Simulation summary

Cu2InGaSe4 [#82] by HSE => calculated direct gap E_g^dir 1.08 eV, calculated fundamental gap including spin–orbit effects 1.00 eV, calculated direct band gap with SOC 1.00 eV
Sr5(BO3)3F [Pnma] by HSE => calculated band gap E_g 5.97 eV
MgNiGe2 [#63] by r²SCAN => volume 15.6 Å³ per atom
Rb4NaH5 [#166] by r²SCAN => n-type DOS effective mass 1.3 m_0, effective density of states for electrons at T = 300 K 3.8e+19 cm^-3, energy separation to the next conduction band 0.24 eV, hole effective mass m_h* 1.9 m_0, m_h* (DOS) 3.8 m_0, hole effective density of states (Nv) at 300 K 1.8e+20 cm^-3